When the band of the rock of CH3 bonded to Si (mixed with the bend of OH bonded to Si; antisymmetric Si-C stretch of CH3 bonded to Si; the highest in wavenumber of 3 such; 11 modes per cell) on SiO2 (amorphous, surface OSiMe3: 2.1 nm⁻², surface OH: 2.1 nm⁻²) (1.5 nm² cell) is calculated with DFT-PBEsol (remark: not checked against measurements; one small patch, and a learned potential made the glass), the infrared intensity per cell for polarization perpendicular to the surface is 190 km/mol. We ran harmonic transition-state theory on rev-vdW-DF2 on the reaction TiI4* → TiI3* + I* on Si-terminated C54-TiSi2(111) precovered with 10.3 Cl per nm² (1.36 nm² cell) (remark: this method missed its lab check on clean surfaces' barriers; the surface itself rearranges; the layer rearranges into a lower form than its reference; it may split as it lands; the layer has a lower arrangement that the search missed; counts from the reactant's rearranged layer; the top may be too high, as its layer is in a higher form than the reactant's; may include a further rebuilding of the surface; may be too fast, as any rise to the separated fragments isn't counted) and found that its decadic logarithm of the forward rate coefficient in s⁻¹ at 200 °C is -2.9, its decadic logarithm of the forward rate coefficient in s⁻¹ at 300 °C is -0.3 and its decadic logarithm of the forward rate coefficient in s⁻¹ at 400 °C is 1.5.